DFT results

crystal  case  functional  remark  result
a free-standing (001) film of 6 cation layers cut from polar orthorhombic (Pca21) Hf0.5Zr0.5O2  polar axis c, Hf and Zr in alternate planes, 1×2 cell, with 1 × (OH⁻ added on the positive face and H⁺ added on the negative face) per 53 Å² cell  one-shot HSE06 on r2SCAN+rVV10 orbitals and geometries  not checked against measurements; includes the effect of the field from its faces' net charge; rough, as the bare film leaves this phase  energy of reaction of the pristine film with H2O, per charge pair formed on its faces (negative if exothermic) 0.560 eV
hydroxylated α-Al2O3(1-102), with 4.1 terminal OH and 4.1 bridging OH per nm², after adsorbing 0.8 HF per nm²  1.22 nm² cell  r2SCAN+rVV10  the starting surface has a lower form  q_O from Bader analysis before modification, averaged over surface O that will bond to 1 added H -1.40 e; avg. Bader partial charge, surface O carrying 1 added H, after modification -1.36 e
gas-phase reaction Ru(C2H5)Cp(CO)2 + HOSiH2OSiH2OH → Ru(OSiH2OSiH2OH)Cp(CO)2 + C2H6  path: proton relay through the neighboring OH; second reactant: a molecular model of a pair of neighbouring silanols; surface modeled: silica  PBE0-D3(BJ)//ωB97X-D3(BJ)  not checked against measurements; DFT didn't confirm the whole path; the direct proton transfer may be lower  enthalpy change at 298 K from the separated reactants to the singlet activated complex of step 1 of 2 111.8 kJ/mol
N on O's site in amorphous In-Ga oxide (In:Ga = 1:5)  at an O site originally bonded to Ga at 1.86 Å, Ga at 1.89 Å, In at 2.08 Å  DD-PBE0  a learned potential made the glass; not checked against measurements, and a related check on crystals missed; a single hole may be bound too weakly; one site in one model; includes a lasting rearrangement of the glass  effective two-electron correlation energy (U_eff) 1.33 eV